Sr3Ir4Sn4 (I-43m) was studied in PBE, where its density equals 9.17 g/cm^3, its formation energy with respect to competing phases equals -31 meV per atom, its cohesive energy equals 4.75 eV per atom and its density of states at the Fermi level equals 0.73 per eV per atom.

As measured, K2SO4 (Pnma) has a density of 2.662 g/cm³ (specific gravity). Within PBE, K2SO4 (potassium sulfate) (C2/m) is found to have a density of 2.47 g/cm^3, a formation energy with respect to competing phases of 30 meV per atom and a cohesive energy of 4.31 eV per atom.

ordered In0.5Al0.5Sb (I-42d) was studied in r2SCAN, where its density equals 4.98 g/cm^3, its formation energy with respect to competing phases equals 1 meV per atom and its cohesive energy equals 3.03 eV per atom.

SbNH3Cl5 (P1) was studied in optB86b-vdW, where its density equals 2.63 g/cm^3.

Within r²SCAN+rVV10, AgVF4 (I41md) is found to have a density of 4.74 g/cm^3 and a cohesive energy of 4.46 eV per atom.

CoPd12B6 (R-3) was studied in r2SCAN, where its density equals 9.55 g/cm^3, its formation energy with respect to competing phases equals 169 meV per atom, its cohesive energy equals 4.90 eV per atom and its density of states at the Fermi level equals 0.29 per eV per atom.

DyMg (Pm-3m) was studied in PBE, where its density equals 5.71 g/cm^3, its formation energy with respect to competing phases equals -13 meV per atom and its density of states at the Fermi level equals 1.39 per eV per atom.

Within r²SCAN+rVV10, CsNa2BO3 (Pmmn) is found to have a density of 4.00 g/cm^3, a formation energy with respect to competing phases of -25 meV per atom and a cohesive energy of 4.73 eV per atom.

MnV3O6 (P1) was studied in r²SCAN+U, where its density equals 4.88 g/cm^3 and its formation energy with respect to competing phases equals 34 meV per atom.

Within r²SCAN+rVV10, Na2Ni3O6 (C2/m) is found to have a density of 4.71 g/cm^3, a formation energy with respect to competing phases of -4 meV per atom and a cohesive energy of 4.45 eV per atom.

Cs2Ni3Sn7 (P6/mmm) was studied in r2SCAN, where its density equals 5.68 g/cm^3, its formation energy with respect to competing phases equals 68 meV per atom, its cohesive energy equals 3.37 eV per atom and its density of states at the Fermi level equals 0.72 per eV per atom.

trirutile Cr2MoO6 was studied in PBE, where its density equals 5.26 g/cm^3, its formation energy with respect to competing phases equals 22 meV per atom and its cohesive energy equals 5.65 eV per atom.

NaTlIn (P63mc) was studied in r2SCAN, where its density equals 6.90 g/cm^3, its cohesive energy equals 2.01 eV per atom and its density of states at the Fermi level equals 0.36 per eV per atom.

When P2O5 (M (rhombohedral), R3c) is measured, the density is 2.331 g/cm³ (195 K, gas volumetry). When P4O10 (phase not stated) is measured, the cohesive energy is 1612.8 kcal/mol (crystalline, atomization enthalpy at 298 K, thermochemical enthalpies). P2O5 (phosphorus pentoxide) (I213) was studied in r2SCAN, where its density equals 1.94 g/cm^3, its formation energy with respect to competing phases equals 52 meV per atom and its cohesive energy equals 5.06 eV per atom.

Li2FeSiO4 (lithium iron silicate) (I212121) was studied in r²SCAN+U, where its density equals 3.09 g/cm^3 and its formation energy with respect to competing phases equals 24 meV per atom.

Sr4ThRu3O12 (P21/c) was studied in r2SCAN, where its density equals 6.66 g/cm^3, its formation energy with respect to competing phases equals 111 meV per atom and its cohesive energy equals 5.68 eV per atom.